Simulation summary

* PdRu5Zr6 (C2/m), point defect Hf_Zr (14-fold site), 1 in 12: r2SCAN DOS within ~0.4 eV of EF 0.530 states/eV per atom
* Ag2BaBSe4 (I-42m), point defect V_B×, 32-atom cell: HSE06 DOS within ~0.4 eV of EF 0.320 states/eV per atom
* AuNiNb6 (Pm-3), point defect Pt_Ni, 1 in 4: AM05 (remark: doubtful: it includes the strain energy of another functional's geometry) energy of substitution -1.6 eV
* PdGaAl (I4mm), (100) surface, 10.0 Å film: HSE06 DOS within ~0.2 eV of EF 0.200 states/eV per atom
* TiS3 (P2_1/m), point defect Ir_Ti, 1 in 8: rVV10 total spin moment ms of the cell 1 μ_B, maximum local spin moment 0.247 μ_B
* Sn3Te2S2 (P-1), Bi substituting for Te, 1 in 10: HSE12s DOS within ~0.4 eV of EF 0.302 states/eV per atom
* wurtzite GaP(11-20) slab, 7.7 Å film: HSE06@PBE IP 6.0 eV; vs experimental value: GaP (F-43m): ionisation energy = 5.83 eV (photothreshold)
* GaSrSb(010) slab (Pnma), 9.7 Å film: HSE06 calculated minimum vertical band gap 0.227 eV
* RhNi5Pt4Co4 (Pm): r2SCAN (remark: doubtful: it includes the strain energy of another functional's geometry) ΔEf 0.0 eV atom⁻¹
* sulphotsumoite (Bi3Te2S), point defect Br_Te (6-fold site), 1 in 12: HSE06+D3(BJ) (remark: doubtful: it includes the strain energy of another functional's geometry) energy of substitution -0.2 eV
* PdLa2Ca(001) slab (Pnma), 9.6 Å film: PBEsol E_surf 0.9 J m-2
* In2PAs (Pmn21): r2SCAN V/N 27 A^3/atom
* YAsTe(001) slab (Pnma), 4.0 Å film: PBEsol E_surf 0.6 J m-2
* AlGaCu4TiSc (P4/mmm), point defect Ge_Al, 1 in 4: r2SCAN+SOC (remark: doubtful: it includes the strain energy of another functional's geometry) energy of substitution 0.7 eV
* In8Te4Se3S (P3m1), point defect S_i×, 48-atom cell, from the pure elements: PET-OMAD-S+D3(BJ) (machine-learned potential) energy of formation -0.2 eV
* CaLiAs(001) slab (Pnma), 3.9 Å film: LDA (remark: doubtful: it includes the strain energy of another functional's geometry) E_surf 0.8 J m-2
* Ru2Sc3Mg (P4/mmm), point defect Ir_Ru, 1 in 8: AM05 (remark: doubtful: it includes the strain energy of another functional's geometry) energy of substitution -1.0 eV
* monoclinic MoRb2O4: r2SCAN unit-cell parameter a 12.86 Å, b-axis length 6.234 Å, lattice constant c 7.856 Å
* IrWNb6 (Amm2), point defect V_Nb× (site 2 of 4), 32-atom cell, from the pure elements: PET-MAD-S 1.6 (machine-learned potential) energy of formation 1.9 eV
* Al3B2P4As (Cm): PBEsol V/N 17 A^3/atom
* GaAgPtMg(110) slab (F-43m), 4.5 Å film: PET-OMAD-S (machine-learned potential) E_surf 0.8 J m-2
* Hg2Cd2MgTe5 (Cm), point defect Hg_i×, 30-atom cell: HSE06 calculated largest spacing between adjacent energy levels near the Fermi level 1.010 eV, calculated HOMO-LUMO energy gap ΔEHL 1.010 eV
* Ho2SbO2 (I4/mmm): MACE-MPA-0 (machine-learned potential) ΔEf -2.9 eV atom⁻¹
* Mo2W3Nb (P4/mmm), point defect V_W× (next to 4 Mo and 4 W), 24-atom cell: HSE06 DOS within ~0.4 eV of EF 0.500 states/eV per atom
* 4H-SiC (P63mc), Au substituting for Si (site 2 of 2), 1 in 16: LAK (remark: doubtful: it includes the strain energy of another functional's geometry) energy of substitution 6.5 eV
* MoHfO4 (I4_1/amd), point defect Mo_Hf×, 24-atom cell, from the pure elements: LDA (remark: doubtful: it includes the strain energy of another functional's geometry) energy of formation 5.7 eV
* In2S3 (Fddd), point defect V_In× (site 2 of 2), 40-atom cell: PBEsol calculated largest spacing between adjacent energy levels near the Fermi level 0.937 eV, calculated HOMO-LUMO energy gap ΔEHL 0.000 eV; vs experimental value: undoped In2S3 (β, I41/amd): band gap = 2.0 eV (direct)
* 312 MAX phase Hf3C2Sn, point defect V_Sn×, 36-atom cell, from the pure elements: HSE06 (remark: doubtful: it includes the strain energy of another functional's geometry) energy of formation 2.7 eV
* RbTlCdSe2 (C2/m): HSE06 calculated bandgap energy 2.0 eV
* PtNb2Ta3 (Cmmm): PBEsol V/N 17 A^3/atom
* CaAs2 (Pnma): PBEsol (remark: without LO-TO splitting) highest-frequency Γ mode without LO–TO splitting 233 cm-1
* Sr2AlNbO6 (Fm-3m), Ga substituting for Nb, 1 in 4: PBEsol+SOC (remark: doubtful: the moment doesn't fit the electron count, so bands are partly filled on this k-mesh) calculated largest spacing between adjacent energy levels near the Fermi level 2.862 eV, calculated HOMO-LUMO energy gap ΔEHL 0.000 eV